Calculated properties

- rhombohedral bismuth telluride, Ar in an interstitial position: HSE06 nearest-neighbor Ar-Te distance (charge state +2) 3.06 Å, nearest-neighbor Ar-Te distance (charge state 0) 3.17 Å